disodium metasilicate (space group No. 36), +1% isotropic strain within the (010) plane by GGA-PBEsol -> E(ε) − E(0) 0.755 meV atom⁻¹, average in-plane stress (tensile positive) 1.116 GPa
ordered TiGa0.5Al0.5 (space group No. 123), +4.5% axial strain along [110] at fixed cross-section by MACE-MPA-0 (machine-learned potential) -> E(ε) − E(0) 16.79 meV atom⁻¹, uniaxial stress (tension positive) 7.157 GPa
ordered BiTe0.5Se0.5 (space group No. 156), +1.5% [11-20] uniaxial strain by PET-OMAD-S+D3(BJ) (machine-learned potential) -> E(ε) − E(0) 0.537 meV atom⁻¹, uniaxial stress (tension positive) 0.395 GPa
TaTi3Si4 (space group No. 47), +0.5% isotropic strain within the (100) plane by PET-OMat-S (machine-learned potential) -> E(ε) − E(0) 0.425 meV atom⁻¹, average in-plane stress (tensile positive) 0.881 GPa